First-principles data

Task: estimate the HSE06 on r2SCAN geometries result for an H atom (neighbours Zn at 1.57 Å (which has 2 O), Zn at 1.82 Å (4 O); nearest O at 2.77 and 2.91 Å) at an O vacancy holding one H (charge +1; as H on metal; the missing O was bonded to 1 Ga and 2 Zn; nearest metals Zn at 1.8 Å, Zn at 2.6 Å, Ga at 3.5 Å, Zn at 3.6 Å and Zn at 3.6 Å) in amorphous-phase InGaZnO4 (remark: such values missed their lab check, which had only other elements; a learned potential made the glass; includes a lasting rearrangement of the glass).
Answer: nuclear quadrupole coupling constant C_Q of ²H 0.071 MHz and electric field gradient asymmetry parameter 0.37